Calculated properties

r2SCAN predicts that orthorhombic Ni3B (#62) has a ħω_p of 3.49 eV, a r.m.s. Fermi speed of 2.56 ×10⁵ m/s, a resistivity–mean free path product (ρλ) of 10.9 ×10⁻¹⁶ Ω m², a lowest plasma frequency ω_p of 2.73 eV, a largest principal value of ω_p of 3.82 eV and a ρλ product along the best axis of 8.82 ×10⁻¹⁶ Ω m². r2SCAN predicts that Ca2MgPd2 (C2/c) has a ħω_p of 4.11 eV, a r.m.s. Fermi speed of 5.84 ×10⁵ m/s, a resistivity–mean free path product (ρλ) of 18.0 ×10⁻¹⁶ Ω m², a lowest plasma frequency ω_p of 3.59 eV, a largest principal value of ω_p of 4.67 eV and a ρλ product along the best axis of 14.5 ×10⁻¹⁶ Ω m². r2SCAN gives hexagonal Sc6FeGa2 (#189) a ħω_p of 2.48 eV, a r.m.s. Fermi speed of 2.97 ×10⁵ m/s, a resistivity–mean free path product (ρλ) of 26.9 ×10⁻¹⁶ Ω m², a lowest plasma frequency ω_p of 1.24 eV, a largest principal value of ω_p of 3.93 eV and a ρλ product along the best axis of 11.9 ×10⁻¹⁶ Ω m². r2SCAN gives tetragonal MnPd7As2 (#139) a ħω_p of 4.54 eV, a r.m.s. Fermi speed of 5.91 ×10⁵ m/s, a resistivity–mean free path product (ρλ) of 16.3 ×10⁻¹⁶ Ω m², a lowest plasma frequency ω_p of 4.30 eV, a largest principal value of ω_p of 4.99 eV and a ρλ product along the best axis of 14.2 ×10⁻¹⁶ Ω m². r²SCAN+U predicts that rhombohedral BiNiO3 (#148) has a ħω_p of 1.34 eV, a r.m.s. Fermi speed of 1.62 ×10⁵ m/s, a resistivity–mean free path product (ρλ) of 79.5 ×10⁻¹⁶ Ω m², a lowest plasma frequency ω_p of 1.29 eV, a largest principal value of ω_p of 1.42 eV and a ρλ product along the best axis of 60.0 ×10⁻¹⁶ Ω m². r2SCAN predicts that Ca6Si2Bi (Immm) has a ħω_p of 0.91 eV, a r.m.s. Fermi speed of 1.74 ×10⁵ m/s, a resistivity–mean free path product (ρλ) of 112 ×10⁻¹⁶ Ω m², a lowest plasma frequency ω_p of 0.86 eV, a largest principal value of ω_p of 0.94 eV and a ρλ product along the best axis of 106 ×10⁻¹⁶ Ω m². r2SCAN gives tetragonal ScTaPd14 (#123) a ħω_p of 3.87 eV, a r.m.s. Fermi speed of 3.03 ×10⁵ m/s, a resistivity–mean free path product (ρλ) of 12.4 ×10⁻¹⁶ Ω m², a lowest plasma frequency ω_p of 3.55 eV, a largest principal value of ω_p of 4.02 eV and a ρλ product along the best axis of 11.8 ×10⁻¹⁶ Ω m². r2SCAN predicts that monoclinic Ti2V4In3C3 (#15) has a ħω_p of 2.07 eV, a r.m.s. Fermi speed of 1.96 ×10⁵ m/s, a resistivity–mean free path product (ρλ) of 26.6 ×10⁻¹⁶ Ω m², a lowest plasma frequency ω_p of 1.90 eV, a largest principal value of ω_p of 2.17 eV and a ρλ product along the best axis of 24.4 ×10⁻¹⁶ Ω m². r2SCAN gives Ba2Ag3Sn5 (P-4m2) a ħω_p of 3.79 eV, a r.m.s. Fermi speed of 7.16 ×10⁵ m/s, a resistivity–mean free path product (ρλ) of 26.3 ×10⁻¹⁶ Ω m², a lowest plasma frequency ω_p of 2.13 eV, a largest principal value of ω_p of 4.39 eV and a ρλ product along the best axis of 20.5 ×10⁻¹⁶ Ω m². r2SCAN predicts that orthorhombic Ca2Ru2Al (#71) has a ħω_p of 4.60 eV, a r.m.s. Fermi speed of 6.34 ×10⁵ m/s, a resistivity–mean free path product (ρλ) of 15.6 ×10⁻¹⁶ Ω m², a lowest plasma frequency ω_p of 2.10 eV, a largest principal value of ω_p of 6.23 eV and a ρλ product along the best axis of 9.23 ×10⁻¹⁶ Ω m². r2SCAN predicts that tetragonal Cu2Au2Sn (#127) has a ħω_p of 5.83 eV, a r.m.s. Fermi speed of 9.47 ×10⁵ m/s, a resistivity–mean free path product (ρλ) of 14.4 ×10⁻¹⁶ Ω m², a lowest plasma frequency ω_p of 5.32 eV, a largest principal value of ω_p of 6.07 eV and a ρλ product along the best axis of 13.3 ×10⁻¹⁶ Ω m². r2SCAN predicts that tetragonal TiPd12Al3 (#123) has a ħω_p of 3.61 eV, a r.m.s. Fermi speed of 3.37 ×10⁵ m/s, a resistivity–mean free path product (ρλ) of 14.9 ×10⁻¹⁶ Ω m², a lowest plasma frequency ω_p of 2.57 eV, a largest principal value of ω_p of 4.03 eV and a ρλ product along the best axis of 12.6 ×10⁻¹⁶ Ω m². r2SCAN gives Y5In4 (P63/mcm) a ħω_p of 1.84 eV, a r.m.s. Fermi speed of 2.45 ×10⁵ m/s, a resistivity–mean free path product (ρλ) of 39.9 ×10⁻¹⁶ Ω m², a lowest plasma frequency ω_p of 1.48 eV, a largest principal value of ω_p of 2.41 eV and a ρλ product along the best axis of 24.5 ×10⁻¹⁶ Ω m². r2SCAN predicts that tetragonal CaTiPt2Al (#119) has a ħω_p of 3.35 eV, a r.m.s. Fermi speed of 3.17 ×10⁵ m/s, a resistivity–mean free path product (ρλ) of 14.8 ×10⁻¹⁶ Ω m², a lowest plasma frequency ω_p of 2.67 eV, a largest principal value of ω_p of 3.64 eV and a ρλ product along the best axis of 12.4 ×10⁻¹⁶ Ω m². r2SCAN gives monoclinic Zr4Co2Zn5 (#10) a ħω_p of 2.50 eV, a r.m.s. Fermi speed of 2.55 ×10⁵ m/s, a resistivity–mean free path product (ρλ) of 22.1 ×10⁻¹⁶ Ω m², a lowest plasma frequency ω_p of 2.18 eV, a largest principal value of ω_p of 2.77 eV and a ρλ product along the best axis of 20.1 ×10⁻¹⁶ Ω m². r2SCAN predicts that monoclinic ordered Ta2.5Nb0.5Ru2 (#12) has a ħω_p of 3.53 eV, a r.m.s. Fermi speed of 3.28 ×10⁵ m/s, a resistivity–mean free path product (ρλ) of 15.3 ×10⁻¹⁶ Ω m², a lowest plasma frequency ω_p of 2.82 eV, a largest principal value of ω_p of 4.27 eV and a ρλ product along the best axis of 10.8 ×10⁻¹⁶ Ω m². r²SCAN+rVV10 gives tetragonal ZrTe4 (#124) a ħω_p of 1.95 eV, a r.m.s. Fermi speed of 4.26 ×10⁵ m/s, a resistivity–mean free path product (ρλ) of 59.2 ×10⁻¹⁶ Ω m², a lowest plasma frequency ω_p of 1.88 eV, a largest principal value of ω_p of 2.08 eV and a ρλ product along the best axis of 46.5 ×10⁻¹⁶ Ω m². r²SCAN+rVV10 predicts that monoclinic Sr3Ca2LaTe6 (#12) has a ħω_p of 2.28 eV, a r.m.s. Fermi speed of 5.44 ×10⁵ m/s, a resistivity–mean free path product (ρλ) of 52.8 ×10⁻¹⁶ Ω m², a lowest plasma frequency ω_p of 1.92 eV, a largest principal value of ω_p of 2.53 eV and a ρλ product along the best axis of 45.5 ×10⁻¹⁶ Ω m². r2SCAN predicts that Rh3PtIn4 (I4/mmm) has a ħω_p of 5.21 eV, a r.m.s. Fermi speed of 6.21 ×10⁵ m/s, a resistivity–mean free path product (ρλ) of 12.1 ×10⁻¹⁶ Ω m², a lowest plasma frequency ω_p of 4.01 eV, a largest principal value of ω_p of 5.72 eV and a ρλ product along the best axis of 9.59 ×10⁻¹⁶ Ω m². r2SCAN predicts that tetragonal BaMg2ZnIn (#107) has a ħω_p of 4.13 eV, a r.m.s. Fermi speed of 5.38 ×10⁵ m/s, a resistivity–mean free path product (ρλ) of 17.5 ×10⁻¹⁶ Ω m², a lowest plasma frequency ω_p of 3.88 eV, a largest principal value of ω_p of 4.60 eV and a ρλ product along the best axis of 17.0 ×10⁻¹⁶ Ω m². r2SCAN gives tetragonal TiNi9Zn2 (#123) a ħω_p of 3.48 eV, a r.m.s. Fermi speed of 2.96 ×10⁵ m/s, a resistivity–mean free path product (ρλ) of 13.9 ×10⁻¹⁶ Ω m², a lowest plasma frequency ω_p of 2.42 eV, a largest principal value of ω_p of 3.90 eV and a ρλ product along the best axis of 10.8 ×10⁻¹⁶ Ω m². r2SCAN predicts that orthorhombic Mg3In4 (#65) has a ħω_p of 7.65 eV, a r.m.s. Fermi speed of 11.9 ×10⁵ m/s, a resistivity–mean free path product (ρλ) of 10.8 ×10⁻¹⁶ Ω m², a lowest plasma frequency ω_p of 6.56 eV, a largest principal value of ω_p of 8.32 eV and a ρλ product along the best axis of 9.52 ×10⁻¹⁶ Ω m². r2SCAN gives RhCu2Zn6 (C2/m) a ħω_p of 6.29 eV, a r.m.s. Fermi speed of 8.70 ×10⁵ m/s, a resistivity–mean free path product (ρλ) of 11.5 ×10⁻¹⁶ Ω m², a lowest plasma frequency ω_p of 5.67 eV, a largest principal value of ω_p of 7.29 eV and a ρλ product along the best axis of 8.53 ×10⁻¹⁶ Ω m². r2SCAN predicts that rhombohedral Ti2AgAl3 (#166) has a ħω_p of 3.24 eV, a r.m.s. Fermi speed of 4.09 ×10⁵ m/s, a resistivity–mean free path product (ρλ) of 19.9 ×10⁻¹⁶ Ω m², a lowest plasma frequency ω_p of 3.08 eV, a largest principal value of ω_p of 3.53 eV and a ρλ product along the best axis of 16.6 ×10⁻¹⁶ Ω m². r2SCAN predicts that tetragonal ordered Ni3Sb0.5As0.5 (#123) has a ħω_p of 3.66 eV, a r.m.s. Fermi speed of 2.65 ×10⁵ m/s, a resistivity–mean free path product (ρλ) of 11.3 ×10⁻¹⁶ Ω m², a lowest plasma frequency ω_p of 3.17 eV, a largest principal value of ω_p of 3.88 eV and a ρλ product along the best axis of 10.2 ×10⁻¹⁶ Ω m². r2SCAN gives Hf2As2TeS (Imm2) a ħω_p of 0.81 eV, a r.m.s. Fermi speed of 2.78 ×10⁵ m/s, a resistivity–mean free path product (ρλ) of 242 ×10⁻¹⁶ Ω m², a lowest plasma frequency ω_p of 0.56 eV, a largest principal value of ω_p of 1.15 eV and a ρλ product along the best axis of 139 ×10⁻¹⁶ Ω m². r2SCAN gives rhombohedral Au2GeBi (#166) a ħω_p of 8.29 eV, a r.m.s. Fermi speed of 12.0 ×10⁵ m/s, a resistivity–mean free path product (ρλ) of 8.96 ×10⁻¹⁶ Ω m², a lowest plasma frequency ω_p of 7.58 eV, a largest principal value of ω_p of 8.62 eV and a ρλ product along the best axis of 8.38 ×10⁻¹⁶ Ω m². r2SCAN predicts that orthorhombic YB (#62) has a ħω_p of 1.00 eV, a r.m.s. Fermi speed of 1.79 ×10⁵ m/s, a resistivity–mean free path product (ρλ) of 98.2 ×10⁻¹⁶ Ω m², a lowest plasma frequency ω_p of 0.75 eV, a largest principal value of ω_p of 1.35 eV and a ρλ product along the best axis of 63.6 ×10⁻¹⁶ Ω m². r2SCAN predicts that orthorhombic ordered BaFe2As0.5P1.5 (#38) has a ħω_p of 1.18 eV, a r.m.s. Fermi speed of 3.07 ×10⁵ m/s, a resistivity–mean free path product (ρλ) of 113 ×10⁻¹⁶ Ω m², a lowest plasma frequency ω_p of 1.10 eV, a largest principal value of ω_p of 1.23 eV and a ρλ product along the best axis of 99.0 ×10⁻¹⁶ Ω m². r2SCAN gives orthorhombic TaV2P (#63) a ħω_p of 3.46 eV, a r.m.s. Fermi speed of 3.61 ×10⁵ m/s, a resistivity–mean free path product (ρλ) of 15.6 ×10⁻¹⁶ Ω m², a lowest plasma frequency ω_p of 3.39 eV, a largest principal value of ω_p of 3.53 eV and a ρλ product along the best axis of 15.0 ×10⁻¹⁶ Ω m². r2SCAN gives Ba5Ag2Au5 (C2/m) a ħω_p of 2.30 eV, a r.m.s. Fermi speed of 3.68 ×10⁵ m/s, a resistivity–mean free path product (ρλ) of 37.4 ×10⁻¹⁶ Ω m², a lowest plasma frequency ω_p of 1.85 eV, a largest principal value of ω_p of 2.70 eV and a ρλ product along the best axis of 30.0 ×10⁻¹⁶ Ω m². r2SCAN gives La3Ge (Pnma) a ħω_p of 1.39 eV, a r.m.s. Fermi speed of 2.14 ×10⁵ m/s, a resistivity–mean free path product (ρλ) of 59.5 ×10⁻¹⁶ Ω m², a lowest plasma frequency ω_p of 1.23 eV, a largest principal value of ω_p of 1.47 eV and a ρλ product along the best axis of 52.5 ×10⁻¹⁶ Ω m².